Calculated properties

According to PBEsol ΔSCF on HSE06 geometries, an O atom (bonded to 1 Al at 1.76 Å and 2 Zr at 2.00 to 2.39 Å; 2.1 Å from the defect's centre; 0.4 Å into the amorphous ZrO2 from the interface) at an O vacancy (charge +1; spin moment 1 μB; 0.5 Å into the amorphous Al2O3 from the interface) in a stack of amorphous Al2O3 capped with amorphous ZrO2 (remark: atoms' shifts narrowly missed their lab check; one small model of the interface) has an initial-state component of the O 1s binding-energy shift, referenced to the average peak position inside the pristine a-ZrO2 of 0.41 eV and a final-state contribution to the O 1s core-level shift relative to the mean line inside defect-free amorphous ZrO2 of 0.37 eV.